First-principles data

[LAK] tetragonal Sn3SrBa2O9 in P4/mmm, vanadium incorporated on the Sn sublattice (site 1 of 2), 1 of 6 replaced (remark: doubtful): total spin magnetic moment of the cell = 1 μB
[DFT-PBE] Si-III(1 1 0) surface, H-terminated 9.4 Å slab: ionization energy = 4.53 eV
[MACE-MPA-0 (machine-learned potential)] Ni2AuIn2 in P3m1: B0 = 102 GPa
[PBE+D3(BJ)] trigonal HfSTe in P3m1, 2D sheet, 3 ML: ⟨dNN⟩ = 2.652 angstrom, out-of-plane distance between the outermost atoms = 15.76 angstrom, mean interlayer distance = 6.262 angstrom